DFT results

We ran r2SCAN+D4 on ordered Rb0.5Na0.5ZnAs in P-3m1, #164 (remark: doubtful: it includes the strain energy of another functional's geometry) and found that its formation energy is -0.5 eV per atom.